DFT results

According to transition-state theory on r2SCAN+rVV10 (no better than guessing on published processes), the initial uptake of bis(diethylamino)silane after the inhibitor aniline (100 Pa; a layer with a one-molecule gap in each cell wherever it stays) on clean Ru(0001) compared with amorphous SiO2 with an OH density of 4.1 nm⁻² (precursor at 10 Pa) (remark: this method missed its lab check on sticking probabilities; first steps on ideal surfaces, not a film's selectivity; one patch of a glass that a learned potential made; the reference surface relaxed to a lower form; the slab has a lower form; this approach missed its lab check on selectivity; uptake on Ru(0001) is rough) has a log10(R_Ru(0001)/R_SiO2) for uptake at 150 °C of 0.3, a log10(R_Ru(0001)/R_SiO2) for uptake at 250 °C of 1.5 and a log10(R_Ru(0001)/R_SiO2) for uptake at 350 °C of 2.6.